At the GGA-PBEsol level, Ni2Sn2Al in #164 shows a theoretical band gap of 0.00 eV.
According to GW (G₀W₀@HSE06), PbS2 in #58 has a theoretical band gap of 1.33 eV.
At the r2SCANh level, GdLuO3 in P-3m1 (2 + 2 superlattice) shows a theoretical band gap of 5.51 eV.
According to r2SCAN+rVV10, TiNi2SiGe in #107 (m/n superlattice, m = 1, n = 1) has a theoretical band gap of 0.00 eV.
At the r²SCAN level, Hf4InGa in #12 shows a theoretical band gap of 0.00 eV.
According to r²SCAN, Cr4CoRh in #216 (m/n superlattice, m = 1, n = 1) has a theoretical band gap of 0.00 eV.
At the rev-vdW-DF2 level, SrPt2Ge in R-3m shows a theoretical band gap of 0.00 eV.
At the GGA-PBEsol level, KNbO3 in Pm-3m shows a theoretical band gap of 1.53 eV.